Computed values

Hf$_2$ZnN in P6$_3$/mmc by PBEsol => G 92 GPa, Young's modulus E 229 GPa
Cu (001)/TeO$_2$ (101) (paratellurite structure) by r²SCAN+rVV10 with HSE06 band edges => Schottky barrier Φ$_n$ 1.57 eV